Computed values

Task: estimate the r2SCAN result for Ca on Ti's site at the I2 stacking fault on (0001) in hexagonal Ti [#194] (remark: this method probably overstates the magnetism).
Answer: magnetic moment of Ca (on the site nearest the fault plane) 0.02 μB